formula & system & method & remark & separation between the Zr under attack and the departing O [angstrom] & Zr(attacked)–S(molecule) distance [angstrom] & S(molecule)–H(transferred) distance [angstrom] & separation between the departing oxygen and the hydrogen being transferred [angstrom] \\
\hline
amorphous ZrO2 & reaction Zr-O + H2S → Zr-SH + H-O of one molecule with one Zr-O bond, at one 2.04 Å bond picked as typical, with the attacked Zr bonded to 6 O, and the leaving O to 3 Zr at angles of 106° and 142° to the bond, with the molecule beside it, before it reacts & r2SCAN+rVV10 & a learned potential made the glass; other bonds change too & 2.06 & 2.80 & 1.34 & 2.54 \\